Computed values

Cu (copper) [Fm$\bar{3}$m, cubic], periodically ordered alloy containing 1 Se_Cu per 16 Cu lattice sites, neutral Cu$_{15}$Se cell of space group Im-3m, uniaxial tension along [110], other stress components relaxed / r2SCAN / true tensile stress (at 1% tensile strain) 1.13 GPa / true tensile stress (at 2.5% tensile strain) 2.49 GPa / true tensile stress (at 5% tensile strain) 3.80 GPa / true tensile stress (at 6.2% tensile strain) 4.17 GPa / true tensile stress (at 7.5% tensile strain) 4.28 GPa / true tensile stress (at 8.2% tensile strain) 4.30 GPa
Ru (ruthenium) [P6$_{3}$/mmc, hexagonal], periodically ordered alloy containing 1 Be_Ru per 16 Ru lattice sites, charge-neutral Ru$_{15}$Be cell with P$\bar{6}$m2 symmetry, under [0001] uniaxial tensile stress, remaining stresses zero / RPBE / true tensile stress (at 1% tensile strain) 4.36 GPa / true tensile stress (at 2.5% tensile strain) 10.5 GPa / true tensile stress (at 5% tensile strain) 19.5 GPa / true tensile stress (at 7.5% tensile strain) 26.2 GPa / true tensile stress (at 10% tensile strain) 29.5 GPa / true tensile stress (at 12.5% tensile strain) 30.1 GPa